First-principles data

crystal & symmetry & functional & result \\
\hline
In$_{2}$Eu$_{3}$O$_{7}$ & Cmc2$_{1}$ & r2SCAN meta-GGA & ⟨q$_{Bader}$⟩(Eu) 1.93 e; ⟨q$_{Bader}$⟩(In) 1.92 e; ⟨q$_{Bader}$⟩(O) -1.38 e \\
AlNa$_{5}$O$_{4}$ & Pbca & r2SCAN meta-GGA & ⟨q$_{Bader}$⟩(Na) 0.85 e; ⟨q$_{Bader}$⟩(Al) 2.52 e; ⟨q$_{Bader}$⟩(O) -1.69 e \\
TiRb$_{2}$Se$_{3}$ & Cmcm & r2SCAN+rVV10 & ⟨q$_{Bader}$⟩(Rb) 0.81 e; ⟨q$_{Bader}$⟩(Ti) 1.70 e; ⟨q$_{Bader}$⟩(Se) -1.11 e \\
Sn$_{3}$AuIr$_{4}$La$_{2}$ & P$\bar{4}$m2 & r2SCAN meta-GGA & ⟨q$_{Bader}$⟩(La) 1.68 e; ⟨q$_{Bader}$⟩(Ir) -1.11 e; ⟨q$_{Bader}$⟩(Au) -0.52 e; ⟨q$_{Bader}$⟩(Sn) 0.54 e \\
Sn$_{6}$Cu$_{3}$Y$_{2}$ & I4mm & r2SCAN meta-GGA & ⟨q$_{Bader}$⟩(Y) 1.65 e; ⟨q$_{Bader}$⟩(Cu) -0.47 e; ⟨q$_{Bader}$⟩(Sn) -0.31 e \\
RbScCr2O8 & P-3m1 & r2SCAN meta-GGA & ⟨q$_{Bader}$⟩(Rb) 0.91 e; ⟨q$_{Bader}$⟩(Sc) 2.19 e; ⟨q$_{Bader}$⟩(Cr) 2.22 e; ⟨q$_{Bader}$⟩(O) -0.94 e \\
Rh$_{5}$Ru & P4/mmm & r2SCAN meta-GGA & ⟨q$_{Bader}$⟩(Ru) 0.18 e; ⟨q$_{Bader}$⟩(Rh) -0.04 e \\
VFe2Ni6 & C2/m & r2SCAN meta-GGA & ⟨q$_{Bader}$⟩(V) 1.04 e; ⟨q$_{Bader}$⟩(Fe) 0.28 e; ⟨q$_{Bader}$⟩(Ni) -0.27 e \\
PdPtZn3 & Cmcm & r2SCAN meta-GGA & ⟨q$_{Bader}$⟩(Pd) -0.44 e; ⟨q$_{Bader}$⟩(Pt) -0.93 e; ⟨q$_{Bader}$⟩(Zn) 0.46 e \\
CuSc$_{3}$Si$_{3}$ & C2/m & r2SCAN meta-GGA & ⟨q$_{Bader}$⟩(Sc) 1.50 e; ⟨q$_{Bader}$⟩(Cu) -0.63 e; ⟨q$_{Bader}$⟩(Si) -1.28 e \\
Mg2Ni5P3 & Cmc21 & r2SCAN meta-GGA & ⟨q$_{Bader}$⟩(Mg) 1.66 e; ⟨q$_{Bader}$⟩(Ni) -0.12 e; ⟨q$_{Bader}$⟩(P) -0.90 e \\
Ga$_{3}$Mo$_{4}$Ti$_{2}$C$_{3}$ & C2/c & r2SCAN meta-GGA & ⟨q$_{Bader}$⟩(Ti) 1.50 e; ⟨q$_{Bader}$⟩(Mo) 0.83 e; ⟨q$_{Bader}$⟩(Ga) -0.48 e; ⟨q$_{Bader}$⟩(C) -1.63 e \\
CuIrRh$_{2}$Y$_{4}$ & P4/mmm & r2SCAN meta-GGA & ⟨q$_{Bader}$⟩(Y) 1.61 e; ⟨q$_{Bader}$⟩(Rh) -1.67 e; ⟨q$_{Bader}$⟩(Ir) -1.98 e; ⟨q$_{Bader}$⟩(Cu) -1.14 e \\
NaAgMnTe3 & P21/m & r2SCAN+rVV10 & ⟨q$_{Bader}$⟩(Na) 0.86 e; ⟨q$_{Bader}$⟩(Ag) 0.03 e; ⟨q$_{Bader}$⟩(Mn) 0.92 e; ⟨q$_{Bader}$⟩(Te) -0.60 e \\
FeTiO3 & P1 & r2SCAN+U & ⟨q$_{Bader}$⟩(Fe) 1.51 e; ⟨q$_{Bader}$⟩(Ti) 2.35 e; ⟨q$_{Bader}$⟩(O) -1.29 e \\
Fe$_{2}$Mn & Cmcm & r2SCAN meta-GGA & ⟨q$_{Bader}$⟩(Mn) 0.23 e; ⟨q$_{Bader}$⟩(Fe) -0.12 e \\
NbGe & Cmcm & r2SCAN meta-GGA & ⟨q$_{Bader}$⟩(Nb) 0.85 e; ⟨q$_{Bader}$⟩(Ge) -0.85 e \\
RaGd2Si3O10 & P21/m & r2SCAN meta-GGA & ⟨q$_{Bader}$⟩(Ra) 1.70 e; ⟨q$_{Bader}$⟩(Gd) 2.24 e; ⟨q$_{Bader}$⟩(Si) 3.32 e; ⟨q$_{Bader}$⟩(O) -1.61 e \\
Ti$_{2}$NpBa$_{3}$O$_{9}$ & P$\bar{3}$m1 & r2SCAN+U & ⟨q$_{Bader}$⟩(Ba) 1.58 e; ⟨q$_{Bader}$⟩(Np) 2.45 e; ⟨q$_{Bader}$⟩(Ti) 2.37 e; ⟨q$_{Bader}$⟩(O) -1.32 e \\
Al$_{13}$Ag$_{2}$ & P$\bar{1}$ & r2SCAN meta-GGA & ⟨q$_{Bader}$⟩(Ag) -1.04 e; ⟨q$_{Bader}$⟩(Al) 0.16 e \\
CuPd$_{9}$Nb$_{2}$ & P4/mmm & r2SCAN meta-GGA & ⟨q$_{Bader}$⟩(Nb) 1.53 e; ⟨q$_{Bader}$⟩(Pd) -0.37 e; ⟨q$_{Bader}$⟩(Cu) 0.23 e \\
CaAgRbCl$_{4}$ & P2$_{1}$/m & r2SCAN+rVV10 & ⟨q$_{Bader}$⟩(Rb) 0.87 e; ⟨q$_{Bader}$⟩(Ag) 0.53 e; ⟨q$_{Bader}$⟩(Ca) 1.61 e; ⟨q$_{Bader}$⟩(Cl) -0.75 e \\
ZnMg$_{3}$CsAs$_{3}$ & Pmm2 & r2SCAN+rVV10 & ⟨q$_{Bader}$⟩(Cs) 0.77 e; ⟨q$_{Bader}$⟩(Mg) 1.59 e; ⟨q$_{Bader}$⟩(Zn) 0.41 e; ⟨q$_{Bader}$⟩(As) -1.99 e \\
Cu$_{2}$Tl$_{2}$GeTe$_{4}$ & Fmm2 & r2SCAN+rVV10 & ⟨q$_{Bader}$⟩(Tl) 0.46 e; ⟨q$_{Bader}$⟩(Cu) 0.21 e; ⟨q$_{Bader}$⟩(Ge) 0.42 e; ⟨q$_{Bader}$⟩(Te) -0.44 e \\